Simulation summary

* SnVNi₂ (Cmcm): r2SCAN net spin moment 0.00 μB per atom
* BaNi2P4 (Fddd): r2SCAN net spin moment 0.00 μB per atom
* Ir₂VN (R3m): r2SCAN (remark: the magnetic order is undecided) net spin moment 0.04 μB per atom
* Hf₃Ge (I4̄): r2SCAN net spin moment 0.00 μB per atom
* Sr₇KAs₃Te₃ (R3): r2SCAN+rVV10 net spin moment 0.00 μB per atom
* Al₂PtIr₂Ta₃Sb (P4̄m2): r2SCAN net spin moment 0.00 μB per atom
* TiBeSr₂O₅ (Imma): r2SCAN net spin moment 0.00 μB per atom
* AlNaO₂ (Pbca): r2SCAN net spin moment 0.00 μB per atom